{"formula": "Hf₂Ti₃C₂N₃", "sg": "Imm2, orthorhombic", "xc": "WC", "remark": "doubtful: it includes the strain energy of another functional's geometry", "formation energy [eV/atom]": -1.5}